With r2SCAN, we obtain for the hcp Ru (101̄3)[12̄10] symmetrical tilt grain boundary containing B (interstitial dopant, areal concentration 1.5×10¹⁸ m⁻²) a shortest B-Ru distance of 2.11 Å, a Bader charge of the B solute of -0.16 e and an expansion normal to the boundary, relative to the clean one of 0.04 Å.